{"formula": "3C-SiC", "sg": "F-43m", "case": "S on C's site, charge +2, no free-carrier scattering, 1e20 defects/cm³", "xc": "PBEsol (partly with r2SCAN force constants) + T-matrix and Boltzmann transport", "remark": "the same calculation in r2SCAN missed its lab check on dopants that give free carriers; the defect's scattering is probably a little low; may not be converged in the phonon mesh", "reduction of the lattice thermal conductivity at 300 K [%]": 39, "added thermal resistivity at 300 K [m K/kW]": 1.3}